## platinum ditelluride (PtTe2), two-dimensional crystal
rSCAN results
ionisation energy: 5.05 eV

## orthorhombic ordered Hf0.5Ti0.5Si2 in #38
r2SCAN+rVV10 results
N(E) within ~0.4 eV of EF: 0.250 states/eV per atom

## KYOS in Pmm2, neutral K vacancy, 32-atom cell
r²SCAN results
calculated maximum gap around the Fermi energy: 1.318 eV
calculated ε(lowest unoccupied) − ε(highest occupied): 0.749 eV

## orthorhombic GaAl2N3 in #36, silicon at the gallium position (SiGa), 1 in 4
PBEsol results
lattice constant a: 3.136 Å
lattice parameter b: 16.18 Å
unit-cell edge length c: 5.075 Å
average of the 4 shortest interatomic distances from the doping site: 1.777 Å
change in cell volume per atom: -0.275 %

## InSbSe3, neutral antimony on the selenium site (SbSe) (next to 3 In and 3 Sb) in a sheet, 35-atom cell, from the pure elements
SevenNet-0 (machine-learned potential) results
formation enthalpy: 0.84 eV

## hexagonal Ti2NCl in #187, (11-20) surface, 6.0 Å film
LDA results
N(E) within ~0.2 eV of EF: 0.896 states/eV per atom

## Au3CuSn4 in C2/m, (100) surface, 5.4 Å film
revPBE+D3(BJ) results
remark: doubtful: it includes the strain energy of another functional's geometry
surface energy per unit area: 1.44 J/m^2

## monoclinic Sn2GeSe6 in #12, two-dimensional crystal, 2 layers
PBE+D3(BJ) results
calculated min. direct gap: 0.245 eV

## cubic AuPdZn2 in #225
PBE results
N(E) within ~0.2 eV of EF: 0.319 states/eV per atom
average vF: 11.25 10⁵ m/s

## tetragonal MgZn2As2P4 in #111
PBE results
V/N: 21.5 A^3/atom

## W2Mo2S5Se3 in P3m1, neutral W vacancy (site 1 of 2), 36-atom cell
LDA results
remark: doubtful
net spin magnetisation per cell: 0.000 μ_B

## monoclinic SnPtS2Se2 in #10, two-dimensional crystal, 2 layers
r2SCAN+D3(BJ) results
ionisation energy: 6.13 eV

## tetragonal hafnium oxide, (101) surface, 8.8 Å film
PBE0@PBE results
ionisation energy: 8.35 eV

## InGa2Sb3 in Cm
MACE-MPA-0+D3(BJ) (machine-learned potential) results
V/N: 30.6 A^3/atom

## InSbTeSe2, two-dimensional crystal
HSE06 results
calculated VBM–CBM gap: 1.05 eV

## TiMo in Cmme, (010) surface, 4.5 Å film
LDA results
work function: 4.80 eV